Calculated properties

crystal & space group & system & theory & remark & surface energy [J/m^2] \\
\hline
Li$_2$GeWO$_6$ & R$\bar{3}$, no. 148 & (11$\bar{2}$0) surface, 7.6 Å thin film & revPBE & doubtful: it includes the strain energy of another functional's geometry & 0.87 \\
Mo4Re & C2/m & (100) surface, 6.4 Å film & PBE & doubtful: it includes the strain energy of another functional's geometry & 3.14 \\